According to DFT-r2SCAN, an In atom (bonded to 5 O; 3.82 Å from the defect) at an O vacancy (charge 0; the missing O was bonded to 2 In, 1 Ga and 1 Zn; nearest metals Ga at 1.4 Å, In at 2.0 Å, In at 2.2 Å, Zn at 2.6 Å and Ga at 3.2 Å) in amorphous indium gallium zinc oxide with an atomic ratio of In:Ga:Zn = 3:1:1 (remark: not checked against measurements; a learned potential made the glass; it may ionize in a larger cell; with the core hole its sign may differ) has an initial-state contribution to the In 1s binding energy shift from the average over In atoms in the defect-free film of 0.34 eV and a defect-induced initial-state shift in the In 1s binding energy of the same atom of 0.02 eV. According to DFT-r2SCAN, an In atom (neighbours O at 2.00, 2.03, 2.11 and 2.14 Å; nearest metal In at 3.24 Å; 3.63 Å from the defect) at interstitial H (charge +1; as a hydroxyl; nearest metals Ga at 2.4 Å, Zn at 2.5 Å, Ga at 2.8 Å, Zn at 2.9 Å and Ga at 3.1 Å) in amorphous In-Ga-Zn oxide (In:Ga:Zn = 3:2:1) (remark: not checked against measurements; a learned potential made the glass; without the cell's charged background, about 0.2 eV higher per unit of positive charge; with the core hole its sign may differ) has an initial-state contribution to the In 1s binding energy shift from the average over In atoms in the defect-free film of 0.15 eV and a defect-induced initial-state shift in the In 1s binding energy of the same atom of 0.23 eV. At the DFT-r2SCAN level, an In atom (neighbours O at 2.08, 2.08, 2.11, 2.12 and 2.24 Å; nearest metal Ga at 2.91 Å; 2.49 Å from the defect) at an O vacancy (charge +2; the missing O was bonded to 2 In and 1 Ga; nearest metals Ga at 2.2 Å, In at 2.5 Å, Ga at 2.5 Å, In at 2.9 Å and In at 3.5 Å) in amorphous indium-gallium oxide (1:2 In:Ga) (remark: not checked against measurements; a learned potential made the glass; without the cell's charged background, about 0.2 eV higher per unit of positive charge; with the core hole its sign may differ) shows an initial-state contribution to the In 1s binding energy shift from the average over In atoms in the defect-free film of -0.21 eV and a defect-induced initial-state shift in the In 1s binding energy of the same atom of 0.50 eV. According to DFT-r2SCAN, an In atom (bonded to 6 O; 3.84 Å from the defect) at an O vacancy holding one H (charge +1; as H on metal; the missing O was bonded to 2 In and 2 Zn; nearest metals Zn at 1.9 Å, In at 2.2 Å, In at 2.3 Å, Zn at 2.7 Å and In at 3.8 Å) in amorphous indium-zinc oxide (5:1 In:Zn) (remark: not checked against measurements; a learned potential made the glass; without the cell's charged background, about 0.2 eV higher per unit of positive charge; with the core hole its sign may differ) has an initial-state contribution to the In 1s binding energy shift from the average over In atoms in the defect-free film of -0.71 eV and a defect-induced initial-state shift in the In 1s binding energy of the same atom of 0.02 eV. At the DFT-r2SCAN level, an In atom (bonded to 5 O; 3.64 Å from the defect) at an O vacancy with one H 4.4 Å away (charge -1; as H on metal; the missing O was bonded to 2 In and 2 Zn; the metals nearest to the vacant site are In at 1.8 Å, In at 2.0 Å, Zn at 2.2 Å, Zn at 3.2 Å and In at 3.5 Å) in amorphous indium-zinc oxide (2:1 In:Zn) (remark: not checked against measurements; a learned potential made the glass; the structure isn't a minimum in HSE06; it may ionize in a larger cell; metals trap two of the electrons, and in HSE06 such forms are almost never as stable as charge +1; without the cell's charged background, about 0.2 eV higher per unit of positive charge; with the core hole its sign may differ) shows an initial-state contribution to the In 1s binding energy shift from the average over In atoms in the defect-free film of 0.20 eV and a defect-induced initial-state shift in the In 1s binding energy of the same atom of 0.02 eV. At the DFT-r2SCAN level, an In atom (bonded to 5 O; 3.86 Å from the defect) at an O vacancy (charge 0; the missing O was bonded to 3 In; nearest metals In at 2.0 Å, In at 2.3 Å, In at 2.6 Å, Zn at 3.2 Å and Zn at 3.3 Å) in amorphous indium-zinc oxide (1:1 In:Zn) (remark: not checked against measurements; a learned potential made the glass; it may ionize in a larger cell; with the core hole its sign may differ) shows an initial-state contribution to the In 1s binding energy shift from the average over In atoms in the defect-free film of 0.61 eV and a defect-induced initial-state shift in the In 1s binding energy of the same atom of 0.01 eV. At the DFT-r2SCAN level, an In atom (bonded to 5 O; 3.72 Å from the defect) at interstitial H (charge -1; as a hydroxyl; nearest metals In at 2.6 Å, In at 2.7 Å, In at 2.7 Å, In at 2.8 Å and In at 2.9 Å) in In2O3 with an amorphous structure (remark: not checked against measurements; a learned potential made the glass; it may ionize in a larger cell; metals trap two of the electrons, and in HSE06 such forms are almost never as stable as charge +1; includes a lasting rearrangement of the glass; without the cell's charged background, about 0.2 eV higher per unit of positive charge; with the core hole its sign may differ) shows an initial-state contribution to the In 1s binding energy shift from the average over In atoms in the defect-free film of 0.31 eV and a defect-induced initial-state shift in the In 1s binding energy of the same atom of 0.03 eV. According to DFT-r2SCAN, an In atom (bonded to 7 O; 2.36 Å from the defect) at interstitial H (charge -1; as a hydroxyl; nearest metals In at 2.1 Å, In at 2.4 Å, In at 2.4 Å, In at 2.7 Å and In at 2.8 Å) in amorphous indium-gallium oxide (2:1 In:Ga) (remark: not checked against measurements; a learned potential made the glass; the structure isn't a minimum in HSE06; it may ionize in a larger cell; metals trap two of the electrons, and in HSE06 such forms are almost never as stable as charge +1; without the cell's charged background, about 0.2 eV higher per unit of positive charge; with the core hole its sign may differ) has an initial-state contribution to the In 1s binding energy shift from the average over In atoms in the defect-free film of 0.08 eV and a defect-induced initial-state shift in the In 1s binding energy of the same atom of 0.11 eV. At the DFT-r2SCAN level, an In atom (with a share of the trapped electrons; neighbours O at 2.08, 2.10, 2.15 and 2.20 Å; nearest metal In at 2.77 Å; 2.77 Å from the defect) at interstitial H (charge -1; as a hydroxyl; nearest metals Ga at 2.5 Å, In at 2.5 Å, In at 2.7 Å, In at 2.7 Å and In at 2.8 Å) in amorphous indium-gallium oxide (1:1 In:Ga) (remark: not checked against measurements; a learned potential made the glass; it may ionize in a larger cell; metals trap two of the electrons, and in HSE06 such forms are almost never as stable as charge +1; includes a lasting rearrangement of the glass; without the cell's charged background, about 0.2 eV higher per unit of positive charge; with the core hole its sign may differ) shows an initial-state contribution to the In 1s binding energy shift from the average over In atoms in the defect-free film of 0.31 eV and a defect-induced initial-state shift in the In 1s binding energy of the same atom of 0.44 eV.